Simulation summary

Hf2SnS6 [No. 164] was studied in LDA, where its calculated E_g equals 0.7 eV.

Within r2SCAN+rVV10, CdSn3O4 [Pmm2] (on the lattice of MgSn3O4) is found to have a calculated E_g of 0.0 eV.

InNH2 [No. 156] was studied in LDA, where its calculated E_g equals 1.9 eV.

Within r²SCAN, K2GaInO4 [No. 10] is found to have a calculated E_g of 3.1 eV.

Ba2AgAs [R-3m] (on the lattice of Ba2AgP) was studied in r²SCAN, where its calculated E_g equals 0.8 eV.

Within HSE12s, LaHSe2 [No. 11] is found to have a calculated E_g of 2.8 eV.

Within HSE06, CaMg5Se6 [No. 12] is found to have a calculated E_g of 3.0 eV.

HfZr2Ru3 [No. 123] (-3% [001] uniaxial strain) was studied in r2SCAN+rVV10, where its calculated E_g equals 0.0 eV.

Within HISS+SOC, BiSb3STe5 [No. 6] (remark: doubtful: the gap is so narrow that the bands may be crossed or inverted) is found to have a calculated E_g of 0.1 eV.

In3GaN4 [No. 121] was studied in HSE06, where its calculated E_g equals 0.9 eV.

Within M11, SiO2 [R32] (at 20 GPa) is found to have a calculated E_g of 11.7 eV. Experiment gives SiO2 (amorphous, fused silica) at ambient pressure a band gap of 9.0 eV (298 K).

Al2SeS [R3m] (on the lattice of Ga2SeS) was studied in r2SCAN+rVV10, where its calculated E_g equals 1.4 eV.